Simulation summary

Calculations on a manganese-on-gallium substitution (MnGa) in wurtzite gallium mononitride [P6₃mc] (charge +1, spin 3/2, about Cs symmetry, nucleus: Ga with 4 N at 1.93 to 2.00 Å, 3.21 Å from the atom with the most spin, mean of 2 alike) with PBEsol on HSE06 geometries (remark: the isotropic part lacks core polarization) yield a gallium-69 contact hyperfine constant of 30.4 MHz and a ⁶⁹Ga anisotropic hyperfine parameter b (A∥ = a + 2b) of 1.97 MHz.